Simulation summary

amorphous Ga-Zn oxide (Ga:Zn = 1:5), O atom (bonded to 4 Zn; 2.90 Å from the defect) at an O vacancy holding one H (charge +1; as H on metal; the missing O was bonded to 4 Zn; nearest metals Zn at 1.6 Å, Zn at 2.0 Å, Zn at 2.1 Å, Zn at 2.9 Å and Zn at 3.5 Å) | LAK on r2SCAN geometries (remark: such values missed their lab check; a learned potential made the glass) | ¹⁷O NMR quadrupolar coupling parameter C_Q 2.33 MHz